| Compound | Symmetry | Case | Theory | Remark | Result |
|---|---|---|---|---|---|
| AlNi | #221 | vacancy-mediated migration of Sb, from substitutional Sb on the Ni sublattice plus an Ni vacancy, the most stable pair having Sb on an Al site | DFT (r2SCAN) | - | Bader charge of Sb (in the lowest state) -0.49 e; magnetic moment of Sb (in the lowest state) 0 μB; relaxation volume (in the lowest state) 11.2 Å³; shortest Sb-Ni distance (in the lowest state) 2.49 Å; shortest Sb-Al distance (in the lowest state) 2.79 Å |
| Si(100)(2×1) with 0.5 ML NH2 and 0.5 ML H paired on each dimer, with NH2 confined to one side of the row | - | Cl atom (bonded to 3 F, and to N of the surface) of intact adsorbed ClF3, areal coverage of 0.85 per square nanometer | HSE06 ΔSCF on r2SCAN+rVV10 geometries | at best metastable, as a reacted form is lower; less sure, as electrons probably drifted into a level that the hole pulls down | core-level Cl 2p3/2 binding energy (from the vacuum level of the adsorbate-free surface, calibrated to one measured line) 207.41 eV |
| amorphous gallium-zinc oxide (2:1 Ga:Zn) | - | O atom (bonded to 2 Ga and 1 Zn; 3.63 Å from the defect) at an O vacancy (charge 0; the missing O was bonded to 2 Ga and 1 Zn; nearest metals Ga at 1.5 Å, Ga at 1.7 Å, Zn at 2.6 Å, Zn at 3.2 Å and Ga at 3.6 Å) | DFT (r2SCAN) | not checked against measurements; a learned potential made the glass; with the core hole its sign may differ | initial-state O 1s binding-energy shift (relative to its element's mean in the defect-free film) 0.46 eV; initial-state O 1s binding-energy shift (relative to the same atom without the defect) 0.21 eV |
| CoSi2(001)/Pca2_1-Hf0.5Zr0.5O2(001)/CoSi2(001) junction in short circuit with Si termination of both electrodes | - | 8 cation planes thick, ordered alloy, fluorite-type CoSi2 strained to fit the film, abrupt single-domain model, polarization counted from cubic fluorite, with 1/2 O removed and 1/2 N added for each outermost cation at its top interface, at the bottom electrode | RPBE on r2SCAN+rVV10 geometries | the same calculation in r2SCAN+rVV10 missed its lab check; the electrode is strained by up to 5.1%; includes any change in the interface's bonding | change in the electron barrier on polarization switching (pointing away from the electrode minus toward it) 0.05 eV |
| SiO2 film on (1-100)-oriented 4H-SiC | - | O atom (bonded to 1 C at 1.44 Å and 1 Si at 1.62 Å with an angle of 122°; 2.6 Å from the defect's centre; 1.0 Å into the amorphous SiO2 from the interface) at a Si dangling bond (backed by three C) (charge 0; spin moment 1 μB; 0.4 Å into the 4H-SiC from the interface) in a stack | hybrid DFT (HSE06) | one small model of the interface | intrinsic-atomic-orbital (IAO) charge of O (ground state) -0.66 e |
| Be on Pd's site in amorphous Pd80Si20 | - | mean over sites | RPBE on r2SCAN geometries | not checked against measurements; a learned potential made the glass; sites were chosen for an easy hop of the host's atom | barrier to hop into a neighbouring Pd vacancy 0.60 eV |
| α-cristobalite SiO2(101) at a hydroxyl coverage of 4.9 nm⁻² (one OH per silanol Si) | - | reaction O-SiH(NMe2)2* + NH3 → O-Si(NH2)(NMe2)2* + H2 (co-reactant's ligand exchange; following O-H* + SiH(NMe2)3 → O-SiH(NMe2)2* + HNMe2; the grafted Si is bonded to one O of the surface), cell area 1.63 nm² | HSE06-D3(BJ)//r2SCAN+rVV10 with a CCSD(T) cluster correction | not checked against measurements; includes a rearrangement after desorption | desorption energy of the gaseous product -0.41 eV |
| H-terminated 4H-SiC(000-1) (one H per surface C atom) | - | etch step (*Si)CH3 + *Si-H → *Si-*Si + CH4(g) (CH4 leaving, with a neighbour's H; once the site has reacted with 2 H2), cell area 0.98 nm² | HSE06-D3(BJ)//r2SCAN+rVV10 | r2SCAN+rVV10 missed its lab check on barriers; may include the relief of strain in an etched pit; on the hexagonally stacked one of this polytype's two terraces; other bonds change too | reverse barrier (from the adsorbed products) 2.35 eV |
| bare CoSi2(111), ending in a Si-Co-Si trilayer | - | ordered monolayer of the carboxylic acid C9H18O2 (R-COOH → RCOO* + ½ H2, R = octyl), coverage 4.1 molecules nm⁻², 2 per surface cell | r2SCAN+rVV10 on rev-vdW-DF2 geometries | not checked against measurements | reaction energy per molecule (from the uncoated surface and the gas, negative if favourable) -2.05 eV; work function of the uncoated surface 5.34 eV |
| In3AlAs4 | P-43m | Rh on In's site, an ordered alloy | DD-RSH-CAM | - | emission width at 300 K (hole capture at charge -1) 0.21 eV |
| β-Si3N4 | - | H interstitial paired with antisite Si on the N sublattice, 3-coordinate N site, mean N–Si bond length 1.74 Å, spin-only moments 1 μB (charge -1) and 0 μB (charge -2), charge -1 in a higher-lying local minimum | DD-r2SCAN | one charge is never the lowest (negative U); the pair isn't bound at some charges; such values missed their lab check | emission width at 0 K (electron capture at charge -1) 0.64 eV; emission width at 0 K (hole capture at charge -2) 0.53 eV |
| CH3CHC adsorbed on Al/Cu-terminated η2-CuAl(001) (axes b < c < a) | - | - | RPBE//rev-vdW-DF2 | the same calculation in rev-vdW-DF2 missed its lab check | formation energy (against CH4(g) and H2(g)) 3.89 eV |
| Sb substituted at the W position in non-crystalline W4N | - | arithmetic mean over sites | PBEsol on r2SCAN geometries | not checked against measurements; a learned potential made the glass; only 2 sites gave a value; sites were chosen for an easy hop of the host's atom | binding energy to a neighbouring W vacancy (positive if they attract) 0.92 eV; barrier to hop into a neighbouring W vacancy 0.41 eV; activation energy of the vacancy hop relative to W's own (barrier difference less binding) -1.35 eV |
| ZnO | - | Cu substituting for Zn paired with Al substituting for Zn, charge +1, spin 1/2, about Cs symmetry, nucleus: Al with 4 O at 1.77 to 1.79 Å, part of the defect, 3.28 Å from the atom with the most spin | r2SCAN on HSE06 geometries | - | quadrupole coupling eQVzz/h of ²⁷Al -0.63 MHz; net spin on the atom (in its Voronoi cell) 0.000 electrons |
| cubic Y2O3 | Ia-3 | N on O's site next to a vacancy of Y, charge 0, spin 1, on the Y site with 6 O at a mean 2.28 Å, about C1 symmetry, nucleus: O with 4 Y at 2.29 to 2.31 Å, 3.71 Å from the atom with the most spin | PBEsol on HSE06 geometries | the sign means little, as η is near 1 | quadrupole coupling eQVzz/h of ¹⁷O 0.86 MHz |
| cubic diamond (Fd-3m) with 1.56% substitution of C by Ga (dopant density 2.8×10²¹ cm⁻³) | - | neutral dopants on a regular lattice, r2SCAN cell of the dopant-free crystal, SOC off | HSE06 on r2SCAN geometries | not checked against measurements; its carriers are neither clearly free nor bound | shift on doping of the lowest level into which the conduction band edge splits (minority spin) 0.055 eV; spectral weight of the lowest level into which the conduction band edge splits (minority spin) 46 %; shift on doping of the second-lowest level into which the conduction band edge splits (minority spin) 0.116 eV; spectral weight of the second-lowest level into which the conduction band edge splits (minority spin) 47 % |
| amorphous indium-zinc oxide (1:2 In:Zn) | - | O atom (bonded to 1 In and 3 Zn; 3.47 Å from the defect) at interstitial H (charge -1; as H on metal; nearest metals Zn at 1.6 Å, In at 2.2 Å, Zn at 2.4 Å, Zn at 3.1 Å and In at 3.3 Å) | DFT (r2SCAN) | not checked against measurements; a learned potential made the glass; usually not the lowest form at this charge; without the cell's charged background, about 0.2 eV higher per unit of positive charge; with the core hole its sign may differ | initial-state O 1s binding-energy shift (relative to its element's mean in the defect-free film) 0.43 eV; initial-state O 1s binding-energy shift (relative to the same atom without the defect) -0.07 eV |
| adsorbate-free Co(0001) surface | - | ordered monolayer of the carboxylic acid C19H38O2 (R-COOH → RCOO* + ½ H2, R = octadecyl), coverage 5.44 molecules nm⁻², 2 per surface cell | BEEF-vdW on rev-vdW-DF2 geometries | not checked against measurements; uncertain by about 0.2 μB | change in the ferromagnetic slab's spin moment on coating 0.0 μB per molecule |
| non-crystalline In–Ga–Zn oxide with [In]:[Ga]:[Zn] = 1:4:1 | - | 13 non-hydroxyl O atoms (those within 4 Å of the defect) at interstitial H (charge -1; as a hydroxyl; nearest metals Ga at 2.5 Å, Ga at 2.6 Å, In at 2.8 Å, Ga at 2.8 Å and Ga at 3.6 Å) | DFT (r2SCAN) | not checked against measurements; a learned potential made the glass; metals trap two of the electrons, and in HSE06 such forms are almost never as stable as charge +1; without the cell's charged background, about 0.2 eV higher per unit of positive charge | mean initial-state O 1s binding-energy shift (relative to the same atoms without the defect) -0.13 eV |
| gaseous TeCl(OSiMe3)⁻ | - | doublet, anion of: chloro(trimethylsiloxo)tellurium | ωB97X-D3(BJ) | - | zero-point energy 3.141 eV |
| one oxygen atom introduced into the amorphous Cu50Zr50 structure | - | single cell, most stable site, Zr neighbors at 2.26, 2.26, 2.30, 2.34, 2.37, 2.40 Å, ZPE not included | RPBE on rescaled r2SCAN geometries | not checked against measurements; a site's energy may be too low, if the glass itself settled; a most stable site has a host atom moved to another place, and a lower one may have been missed; a learned potential made the glass | solution energy at the most stable site (per atom, from triplet O2 gas) -4.94 eV |
| m-ZrO2 | - | F interstitial paired with La substituting for Zr, q = -2 | DFT (r2SCAN) | - | Bader charge of O (one atom 2.0 Å from the defect's centre) -1.28 e; Bader charge of O (one atom 2.1 Å from the defect's centre) -1.28 e; Bader charge of O (one atom 2.7 Å from the defect's centre, the lower in value of 2 sorts there) -1.36 e; Bader charge of O (one atom 2.7 Å from the defect's centre, the higher in value of 2 sorts there) -1.29 e; Bader charge of Zr (one atom 2.8 Å from the defect's centre) 2.65 e; Bader charge of O (one atom 2.9 Å from the defect's centre) -1.30 e |
| Al3Ni2 | #164 | vacancy-mediated migration of Ru, occupying the Al lattice site, associated with a missing Al atom | DFT (r2SCAN) | not checked against measurements; the host rearranges differently round the pair and the lone vacancy; in the lowest pair an atom of Ni has filled the Al vacancy and left its own site empty | solute-vacancy binding energy (positive if they attract) 0.45 eV |
| bixbyite In2O3 | #206 | Zn substituting for In paired with Hf substituting for In, charge +1, spin 1/2, on the In site with 6 O at a mean 2.19 Å and the In site with 6 O at a mean 2.19 Å, about C1 symmetry, nucleus: In with 6 O at 2.12 to 2.34 Å, 4.77 Å from the atom with the most spin | PBEsol on HSE06 geometries | a lower, rearranged state exists; the isotropic part lacks core polarization | isotropic ¹¹⁵In hyperfine coupling a -86.3 MHz; axial ¹¹⁵In hyperfine coupling b (A∥ = a + 2b) 2.26 MHz |